Computed values

crystal	symmetry	method	result
Fe2Ni5Rh5	C2/m	DFT (r2SCAN)	site moments (Fe) 3.25 μB
Ti2Fe3Al	P63/mmc	DFT (r2SCAN)	site moments (Ti) -0.99 μB; site moments (Fe) 2.18 μB; site moments (Al) -0.07 μB
C4H18Cl3GdN6O8	C2/c	r2SCAN+rVV10	site moments (Gd) 6.89 μB
monoclinic Ti₂MgS₄	C2/m	DFT (r2SCAN)	site moments (Ti) 0.74 μB
monoclinic PdSr₂Na₃O₆	C2/m	DFT (r2SCAN)	site moments (Pd) 0.30 μB
V2MoCr	Imm2	DFT (r2SCAN)	site moments (Mo) 0.05 μB; site moments (Cr) -1.15 μB
monoclinic Pt₈Ni₂Co	C2/m	DFT (r2SCAN)	site moments (Co) 2.28 μB; site moments (Ni) 1.05 μB
triclinic potassium europium double molybdate (KEuMo₂O₈)	P-1	DFT (r2SCAN)	site moments (Eu) 5.95 μB
orthorhombic CaNiCrO₉P₂	Pnma	r2SCAN+U	site moments (Ni) 1.72 μB; site moments (Cr) -1.62 μB
TiW	Fd-3m	DFT (r2SCAN)	site moments (Ti) 0.66 μB
orthorhombic In₂Sc₅Y	Pbam	DFT (r2SCAN)	site moments (Y) 0.30 μB; site moments (In) -0.07 μB
monoclinic Li₂NiP₂O₈	Cm	r2SCAN+U	site moments (Ni) 1.83 μB
tetragonal Fe₃V₂	I4/mmm	DFT (r2SCAN)	site moments (V) -1.41 μB
cubic CuPtNiMn	F-43m	DFT (r2SCAN)	site moments (Mn) 3.79 μB; site moments (Ni) 0.74 μB; site moments (Pt) 0.24 μB; site moments (Cu) -0.04 μB
tetragonal Ga₃Ni₁₂Cr	P4/mmm	DFT (r2SCAN)	site moments (Cr) -2.28 μB
HfNi6Ga6	Immm	DFT (r2SCAN)	site moments (Hf) 0.03 μB
monoclinic AmRb₃O₄	P2/c	DFT (r2SCAN)	site moments (Am) 3.97 μB
CaPu2F11	Ibam	r2SCAN+U	site moments (Pu) 3.14 μB
La2MnGa6	Fm-3m	DFT (r2SCAN)	site moments (La) -0.05 μB; site moments (Mn) 3.44 μB; site moments (Ga) -0.05 μB
orthorhombic GaSr₄P	Cmmm	DFT (r2SCAN)	site moments (Ga) -0.12 μB; site moments (P) 0.03 μB
monoclinic NbFr₃F₇	Cm	DFT (r2SCAN)	site moments (Nb) 0.51 μB
monoclinic MnTl₂CsI₈	P2/m	r2SCAN+U+rVV10	site moments (Mn) 4.52 μB
Sc2MnZn	P4/mmm	DFT (r2SCAN)	site moments (Sc) -0.29 μB; site moments (Mn) 3.88 μB; site moments (Zn) -0.03 μB
trigonal RuLiRbCl₆	P312	r2SCAN+rVV10	site moments (Ru) 1.33 μB; site moments (Cl) 0.05 μB